| Crystal | Case | Theory | Remark | Base-10 logarithm of the reaction probability per incident gas molecule at 300 °C, if not blocked by the layer |
|---|---|---|---|---|
| loss of one Cl atom from adsorbed MoO<sub>2</sub>Cl<sub>2</sub> to the Mo(321) surface, leaving MoO<sub>2</sub>Cl* and Cl*, at a CH<sub>3</sub> precoverage of 7.2 per nm² | surface cell area 1.11 nm² | harmonic transition-state theory on RPBE//rev-vdW-DF2 | the barrier may be too high, as the path starts above the reactants' lowest state; the layer rearranges into a higher form than its reference, and a lower one may exist; the search may have missed a lower arrangement of the layer; no saddle was found on the path; may be too fast, as any rise to the separated fragments isn't counted | -3.3 |
| scission of surface-bound Ir(CH<sub>2</sub>CHCH<sub>2</sub>)<sub>3</sub> into surface-bound Ir(CH<sub>2</sub>CHCH<sub>2</sub>)<sub>2</sub> and CH<sub>2</sub>CHCH<sub>2</sub> on Ir(211) predosed with H to 5.5 atoms/nm² | surface cell area 1.82 nm² | harmonic transition-state theory on RPBE//rev-vdW-DF2 | any barrier to entering the layer is left out; may be too fast, as any rise to the separated fragments isn't counted | -1.9 |
| CH<sub>3</sub>CH<sub>2</sub>I* → C<sub>2</sub>H<sub>5</sub>* + I* on Ru(0001) at a DMPD precoverage of 1.3 nm⁻² | 1.59 nm² cell, dmpd: 2,4-dimethylpentadienyl | harmonic transition-state theory on RPBE//rev-vdW-DF2 | any barrier to entering the layer is left out; further bonds break past the saddle | -2.8 |
| the reaction Rh(MeCp)(chd)* → Rh(MeCp)* + chd* on Rh(111) precovered with 10.2 H per nm² | 1.57 nm² cell, chd: 1,3-cyclohexadiene | harmonic transition-state theory on RPBE//rev-vdW-DF2 | any barrier to entering the layer is left out; the saddle is mainly another motion than the bond's breaking; may be too fast, as any rise to the separated fragments isn't counted | -22.4 |
| SiH<sub>2</sub>Cl<sub>2</sub>* → SiH<sub>2</sub>Cl* + Cl* on NiSi(111) (Ni/Si-terminated) with 1.9 nm⁻² of preadsorbed N,N'-dimethylacetamidinate | 1.54 nm² cell, Me-amd: N,N'-dimethylacetamidinate | harmonic transition-state theory on RPBE//rev-vdW-DF2 | the search may have missed a lower arrangement of the layer; getting through the layer probably has a higher barrier; an earlier saddle may be higher | -9.5 |
| Si<sub>3</sub>H<sub>8</sub>* → SiH<sub>3</sub>SiH<sub>2</sub>SiH<sub>2</sub>* + H* over Si-terminated tetragonal MoSi<sub>2</sub>(112) in the presence of 1.8 C<sub>6</sub>H<sub>6</sub> per nm² | surface cell area 1.65 nm² | harmonic transition-state theory on RPBE//rev-vdW-DF2 | any barrier to entering the layer is left out | -13.8 |